When the band of the Si-H stretch of SiH bonded to two Cl and Ge (one mode per cell) at the reacting site after the step SiH2Cl2(g) → SiHCl2* + H* (at the two atoms of one dimer (bare Si and bare Ge)) on Si(001)-2×1 surface without adsorbates (2.4 nm² cell) is calculated with r2SCAN+rVV10 (remark: not checked against measurements; the product may have lower forms), the infrared intensity (per cell, field normal to the surface) is 0.4 km/mol.
We ran DFT (PBEsol) on the band of the O-H stretch of weakly hydrogen-bonded OH bonded to two Al (one mode per cell) at the reacting site after the step O-MoCl4* + H2O → O-MoCl3(OH)* + HCl (earlier: MoCl5 binds at O-H and loses Cl as HCl) on hydroxylated α-Al2O3(0001) with a bridging OH density of 15.3 nm⁻² (1.4 nm² cell) (remark: not checked against measurements; the product may have lower forms) and found that its infrared intensity (per cell, field normal to the surface) is 64 km/mol.
We ran DFT (PBEsol) on the band of the bend of OH bonded to Hf and Si (one mode per cell) at the reacting site after the step Hf-O-H* + ZrCl4 → Hf-O-ZrCl3* + HCl (earlier: HfCl4 binds at O-H and loses Cl as HCl, then H2O replaces the grafted group's Cl with OH, releasing HCl (three times)) on low-cristobalite SiO2(101) (single-silanol coverage: 4.9 nm⁻²) (1.6 nm² cell) (remark: not checked against measurements; the product may have lower forms; rough, from few k-points) and found that its infrared intensity (per cell, summed over both in-plane directions) is 100 km/mol.
We ran DFT (PBEsol) on the band of the Hf-N stretch of N bonded to two C, Hf and Ru (mixed with the skeletal bend at N bonded to two C, Hf and Ru; one mode per cell) at the reacting site after the step Hf(NMe2)4 → Hf(NMe2)3* + NMe2* on Ru(0001) with 0.25 ML of O in hcp hollows, (2×2) (1.0 nm² cell) (remark: not checked against measurements; the product may have lower forms) and found that its infrared intensity (per cell, field normal to the surface) is 4.3 km/mol.
We ran r2SCAN+rVV10 on the band of the antisymmetric C-H stretch of CH3 bonded to Ga (2 modes per cell) at the reacting site after the step GaMe3 → GaMe2* + Me* on Mo(110) with no preadsorbed species (1.1 nm² cell) (remark: not checked against measurements; the product may have lower forms) and found that its infrared intensity (per cell, field normal to the surface) is 0.7 km/mol.
When the band of the N-H stretch of weakly hydrogen-bonded NH bonded to Ru and Si (one mode per cell) at the reacting site after the step N-H* + RuCp2 → N-Ru(C5H5)* + CpH on NH2/NH-terminated β-Si3N4(0001) (6.0 NH2 nm⁻², 6.0 NH nm⁻²) (1.5 nm² cell) is calculated with rev-vdW-DF2 (remark: not checked against measurements; the product may have lower forms), the infrared intensity (per cell, field normal to the surface) is 3.4 km/mol.
We ran r2SCAN+rVV10 on the band of the O-H stretch of hydrogen-bonded OH bonded to two Zn (one mode per cell) at the reacting site before the step O-AlCl2* + H2O → O-AlCl(OH)* + HCl (earlier: AlCl3 monomer binds at O-H and loses Cl as HCl) on amorphous InGaZnO4 with 6.9 OH/nm² (1.2 nm² cell) (remark: not checked against measurements; one small patch, and a learned potential made the glass) and found that its infrared intensity (per cell, field normal to the surface) is 22 km/mol.
When the band of the bend of OH bonded to Al (mixed with the Al-O stretch of OH bonded to Al; 3 modes per cell) at the reacting site before the step O-H* + SiMe3(NMe2) → O-SiMe3* + HNMe2 on OH/H-terminated AlN(10-10) (one OH on each surface Al, one H on each surface N) (0.9 nm² cell) is calculated with DFT (PBEsol) (remark: not checked against measurements), the infrared intensity (per cell, field normal to the surface) is 58 km/mol.